Computed values

Within LAK on r²SCAN geometries, an O atom (bonded to 1 In and 2 Ga; 2.98 Å from the defect) at an O vacancy holding two H (charge +2; as one H on metal and a hydroxyl; the missing O was bonded to 3 Ga; nearest metals Ga at 1.8 Å, Ga at 2.1 Å, Ga at 2.1 Å, Ga at 3.1 Å and Ga at 3.6 Å) in amorphous ternary oxide containing indium and gallium in a mole ratio of 1 to 5 (remark: such values missed their lab check; a learned potential made the glass) is found to have a ¹⁷O NMR quadrupolar coupling parameter C_Q of 6.13 MHz. An O atom (bonded to 3 In; 3.41 Å from the defect) at interstitial H (charge -1; as H on metal; nearest metals In at 1.9 Å, In at 1.9 Å, In at 2.3 Å, In at 3.0 Å and Zn at 3.6 Å) in amorphous ternary oxide containing indium and zinc in a mole ratio of 5 to 1 was studied in LAK on r²SCAN geometries (remark: such values missed their lab check; a learned potential made the glass; usually not the lowest form at this charge), where its ¹⁷O NMR quadrupolar coupling parameter C_Q equals 2.99 MHz. An O atom (bonded to 3 In; 3.22 Å from the defect) at an O vacancy holding two H (charge +2; as one H on metal and a hydroxyl; the missing O was bonded to 2 Ga; nearest metals Ga at 1.8 Å, Ga at 2.0 Å, Ga at 2.7 Å, In at 3.3 Å and In at 3.5 Å) in amorphous ternary oxide containing indium and gallium in a mole ratio of 1 to 2 was studied in LAK on r²SCAN geometries (remark: such values missed their lab check; a learned potential made the glass), where its ¹⁷O NMR quadrupolar coupling parameter C_Q equals 3.95 MHz. Within r2SCAN meta-GGA, an O atom (bonded to 3 In and 1 Zn; 3.67 Å from the defect) at an O vacancy (charge +2; the missing O was bonded to 3 In and 1 Ga; nearest metals In at 2.4 Å, In at 2.5 Å, Ga at 2.6 Å, In at 2.8 Å and Zn at 3.4 Å) in amorphous phase of In-Ga-Zn-O with 5:1:6 cation stoichiometry (remark: such values missed their lab check; a learned potential made the glass) is found to have a ¹⁷O NMR quadrupolar coupling parameter C_Q of -2.23 MHz and a η_Q of 0.87.